Simulation summary

[derived from HSE06, and from the study of doping limits (r2SCAN, against HSE06's band edges)] TlI (space group Fm-3m): width of the Fermi-level window between the doping limits = 2.63 eV
[derived from HSE06, and from the study of doping limits (r2SCAN+rVV10, against HSE06's band edges)] Zn2GeSe4 (space group I-4): width of the Fermi-level window between the doping limits = 1.48 eV
[derived from HSE06, and from the study of doping limits (r2SCAN+rVV10, against HSE06's band edges)] Zn2GaSe3I (space group P1): width of the Fermi-level window between the doping limits = 0.85 eV
[derived from HSE06, and from the study of doping limits (r2SCAN+rVV10, against HSE06's band edges)] Li3TaTe4 (space group P-43m): width of the Fermi-level window between the doping limits = 1.39 eV